With r2SCAN, we obtain for Zn₂Pd₈As (space group Immm) a heat of formation of -0.36 eV/atom. Calculations on LuBiO4 (space group I41/a) with PBEsol yield a heat of formation of -2.05 eV/atom.